| Formula | Case | Theory | Remark | Ground-state Si partial charge from intrinsic atomic orbitals [e] |
|---|---|---|---|---|
| SiO2/4H-SiC structure (polar faces) after nitridation | Si atom (bonded to 2 O at 1.62 to 1.63 Å and 2 N at 1.67 to 1.92 Å; 2.5 Å from the defect's centre; 1.7 Å into the amorphous SiO2 from the interface at the Si face (0001) of 4H-SiC) at an O vacancy (charge +2; 3.9 Å into the amorphous SiO2 from the interface at the Si face (0001) of 4H-SiC) in a stack | HSE06 | one small model of the interface | 1.64 |